GGA-PBEsol run on FeAl3 in P4_2/mnm, (001) face, 15.7 Å film finished: surface energy per unit area = 2.32 J m⁻²
HSE12s run on LaHfAu2Ga2 in P-6m2, (11-20) face, 6.7 Å film (remark: doubtful: it includes the strain energy of another functional's geometry) finished: surface energy per unit area = 1.44 J m⁻²
BEEF-vdW run on K3InBr4 in I4/mmm, (100) face, 16.3 Å film (remark: doubtful: it includes the strain energy of another functional's geometry) finished: surface energy per unit area = 0.14 J m⁻²
mBEEF run on CdPbO3 in R-3, (10-11) face, 9.3 Å film (remark: doubtful: it includes the strain energy of another functional's geometry) finished: surface energy per unit area = 1.02 J m⁻²
r²SCAN run on ordered PbS0.2Se0.8 in I4/m, (001) face, 12.1 Å film finished: surface energy per unit area = 0.21 J m⁻²
GGA-PBEsol run on Sr6Rh2Ag in P-31m, (10-10) face, 12.7 Å film finished: surface energy per unit area = 0.59 J m⁻²
r2SCAN+SOC run on Na6AsBi in P-6m2, (11-20) face, 13.1 Å film (remark: doubtful: it includes the strain energy of another functional's geometry) finished: surface energy per unit area = 0.40 J m⁻²
HSE06 run on CsPdBr3 in C2/c, (110) face, 6.3 Å film (remark: doubtful: it includes the strain energy of another functional's geometry) finished: surface energy per unit area = 0.09 J m⁻²
GGA-PBEsol run on Mg3Zn2Sn in P4/mmm, (110) face, 9.4 Å film finished: surface energy per unit area = 0.69 J m⁻²
GGA-PBEsol run on La3Pd2Ag in R-3c, (11-20) surface, 7.7 Å film (remark: doubtful: the cells may differ in a second way, such as a distortion that only some of them made, so their differences needn't come from the stated change) finished: surface energy per unit area = 0.86 J m⁻²
MS-PBEl run on BaCa2Mg in P4/mmm, (110) face, 8.3 Å film (remark: doubtful: it includes the strain energy of another functional's geometry) finished: surface energy per unit area = 0.38 J m⁻²
HSE12s run on Ca2Mg3La in P4/mmm, (101) surface, 11.1 Å film (remark: doubtful: it includes the strain energy of another functional's geometry) finished: surface energy per unit area = 0.74 J m⁻²
r²SCAN run on ThPt2 in I4/mmm, (100) face, 6.2 Å film finished: surface energy per unit area = 1.66 J m⁻²
PET-OMat-S (machine-learned potential) run on CoI2O6 in P2_1, (100) face, 10.8 Å film finished: surface energy per unit area = 0.48 J m⁻²
HSE06 run on Mg3Pd in P6_3/mmc, (11-20) face, 6.9 Å film (remark: doubtful: it includes the strain energy of another functional's geometry) finished: surface energy per unit area = 0.88 J m⁻²
vdW-DF2 run on Pt4Pd4Zn in I4/mmm, (110) surface, 11.6 Å film (remark: doubtful: it includes the strain energy of another functional's geometry) finished: surface energy per unit area = 1.11 J m⁻²
SevenNet-l3i5 (machine-learned potential) run on ordered Hf0.75Zr0.25C in P4/mmm, (110) face, 9.2 Å film finished: surface energy per unit area = 1.85 J m⁻²
LDA run on HfZrAg in I4mm, (100) face, 8.0 Å film (remark: doubtful: it includes the strain energy of another functional's geometry) finished: surface energy per unit area = 2.10 J m⁻²
r2SCAN+rVV10 run on PdNiIn2Bi in P3m1, (11-20) face, 4.5 Å film (remark: doubtful: it includes the strain energy of another functional's geometry) finished: surface energy per unit area = 0.83 J m⁻²
GGA-PBEsol run on ordered MgS0.2Te0.8 in I-4m2, (100) face, 6.7 Å film (remark: doubtful: the cells may differ in a second way, such as a distortion that only some of them made, so their differences needn't come from the stated change) finished: surface energy per unit area = 0.41 J m⁻²
HSE06 run on Hf2TlC in P6_3/mmc, (10-10) face, 14.3 Å film (remark: doubtful: it includes the strain energy of another functional's geometry) finished: surface energy per unit area = 2.47 J m⁻²
GGA-PBEsol run on AgSn2Bi in P2_1/m, (010) face, 13.0 Å film finished: surface energy per unit area = 0.63 J m⁻²
SevenNet-0 (machine-learned potential) run on Y3Cu2Al in P4/mmm, (110) face, 7.3 Å film finished: surface energy per unit area = 0.86 J m⁻²
MACE-MPA-0 (machine-learned potential) run on ZrAg4 in I4/m, (110) face, 9.2 Å film finished: surface energy per unit area = 0.96 J m⁻²
HSE06 run on ordered TaW4.5Mo0.5 in P-3m1, (10-10) face, 3.9 Å film (remark: doubtful: it includes the strain energy of another functional's geometry) finished: surface energy per unit area = 3.68 J m⁻²
GGA-PBEsol run on NiCuAl2 in P4/mmm, (110) face, 8.2 Å film finished: surface energy per unit area = 1.48 J m⁻²
TM run on Ti3S in Cmcm, (110) face, 9.4 Å film (remark: doubtful: it includes the strain energy of another functional's geometry) finished: surface energy per unit area = 2.43 J m⁻²
r²SCAN run on Pt3O4 in Pm-3n, (111) face, 4.8 Å film finished: surface energy per unit area = 1.87 J m⁻²
r²SCAN run on Ba2TbNbO6 in I4/m, (100) face, 5.9 Å film finished: surface energy per unit area = 1.02 J m⁻²
SevenNet-0 (machine-learned potential) run on Sr2PdZn in R3m, (11-20) face, 6.6 Å film finished: surface energy per unit area = 0.42 J m⁻²
r²SCAN run on Nb5Se4 in I4/m, (001) face, 3.4 Å film finished: surface energy per unit area = 1.31 J m⁻²
HSEsol run on Sc2Ag2C in R-3m, (10-11) face, 11.2 Å film (remark: doubtful: it includes the strain energy of another functional's geometry) finished: surface energy per unit area = 1.11 J m⁻²